Computed values

r²SCAN predicts that an Ir dopant on a Ga site in cubic GaN (1 out of 16) has a lattice constant a of 4.517 Å, a mean distance from the doped site to its 4 nearest neighbours of 2.062 Å and a change in volume per atom of 1.298 %.

r²SCAN predicts that a Te dopant on a P site (site 2 of 2) in trigonal Ga3PAs2 in P3m1, no. 156 (with 16.7% tellurium) has a lattice constant a of 4.001 Å, a lattice constant c of 19.48 Å, a mean distance from the doped site to its 4 nearest neighbours of 2.697 Å and a change in volume per atom of 2.837 %.

r²SCAN gives orthorhombic Hf3Co in Cmcm, no. 63 a lattice constant a of 3.221 Å, a lattice constant b of 10.81 Å and a lattice constant c of 8.781 Å.

r²SCAN predicts that a Fe dopant on a Pd site (site 1 of 4) in keithconnite (Pd20Te7) (1 out of 20) has a lattice constant a of 11.92 Å, a lattice constant c of 11.30 Å, a mean distance from the doped site to its 10 nearest neighbours of 2.757 Å and a change in volume per atom of -0.146 %.

r²SCAN predicts that monoclinic Na2Ti6O13 in C2/m, no. 12 has a lattice constant a of 15.10 Å, a lattice constant b of 3.726 Å and a lattice constant c of 9.203 Å.

r²SCAN gives triclinic ordered TiNb4Ge1.5Si1.5 in P1, no. 1 a lattice constant a of 5.043 Å, a lattice constant b of 7.580 Å and a lattice constant c of 7.583 Å.

r²SCAN gives a W dopant on a Nb site in A15 Nb3Au (1 out of 24) a lattice constant a of 5.209 Å, a mean distance from the doped site to its 14 nearest neighbours of 3.006 Å and a change in volume per atom of -0.442 %.

r²SCAN predicts that cubic CaLaCo4 in F-43m, no. 216 has a lattice constant a of 7.297 Å.